First-principles data

1. Bi2RhCoTi2 (space group Pm): r2SCAN meta-GGA distance to the next valence band 0.01 eV
2. columbite-type V2CdO6: r2SCAN meta-GGA distance to the next valence band 0.00 eV
3. LiTa3Rh4Sb4 (space group I-42m): r2SCAN meta-GGA distance to the next valence band 0.04 eV
4. AlScY2O6 (space group P2_1/c): r2SCAN meta-GGA distance to the next valence band 0.01 eV
5. GaBiCa2O6 (space group P2_1/c): r2SCAN meta-GGA distance to the next valence band 0.00 eV
6. ThCu2Sr2Se5 (space group C2/m): r²SCAN+rVV10 distance to the next valence band 0.00 eV
7. C18H14ClN3 (space group P-1): r²SCAN+rVV10 distance to the next valence band 0.25 eV
8. Li5AtCl4 (space group P3m1): r2SCAN meta-GGA distance to the next valence band 0.00 eV
9. ordered K0.625Na0.375Cl (space group R-3m): r²SCAN+rVV10 distance to the next valence band 0.00 eV
10. Tl4S3 (space group P2_1/c): r²SCAN+rVV10 distance to the next valence band 0.04 eV
11. SnKCsF4 (space group I4mm): r²SCAN+rVV10 distance to the next valence band 1.49 eV
12. CdZn2P2O8 (space group P-1): r2SCAN meta-GGA distance to the next valence band 0.22 eV